{"compound": "[Sn(C6H5N3)(OH)(H2O)2]+ in water", "system": "seesaw, singlet, ligand bound by 1 ring N, protonated at ring N; ligand, in any protonation state: benzotriazole", "method": "B3LYP-D4/C-PCM with 12 explicit outer waters", "avg. d(Sn–N_ring) [Å]": 2.439, "average Sn–O(hydroxide) bond length [Å]": 2.109, "mean bond length ⟨Sn–Ow⟩ [Å]": 2.479, "nHB donated to outer-shell waters": 6, "number of HOH···solute hydrogen bonds from the outer waters": 5}